DFT results

tetragonal Co2 Pt1 W1 (I-4m2, No. 119); r²SCAN; net magnetization 0.65 μ_B/atom
triclinic Ca3 Ni1 Sr1 (P-1, No. 2); r2SCAN+rVV10; E$_f$ 0.00 eV atom⁻¹